We ran DFT (PBEsol) on CdZn2SSe2 (Imm2) and found that its average volume per atom is 23.0 Å³/atom.